First-principles data

| crystal | case | method | remark | interatomic distance from the attacked Ga center to the leaving-group O [Å] | d(Ga–Br) between the attacked atom and the Br from the molecule [Å] | Br(molecule)–H(transferred) distance [Å] | leaving O–transferred H separation [Å] |
|---|---|---|---|---|---|---|---|
| Ga<sub>2</sub>O<sub>3</sub> (amorphous) | reaction Ga-O + HBr → Ga-Br + H-O of one molecule with one Ga-O bond, at one 1.79 Å bond picked for a low transition state and for a low product, with the attacked Ga bonded to 4 O, and the leaving O to 2 Ga at an angle of 103° to the bond, in the product | r2SCAN+rVV10 | a learned potential made the glass; other bonds change too; the molecule falls apart with no barrier; the attacked bond doesn't fully break | 2.05 | 2.45 | 3.89 | 0.98 |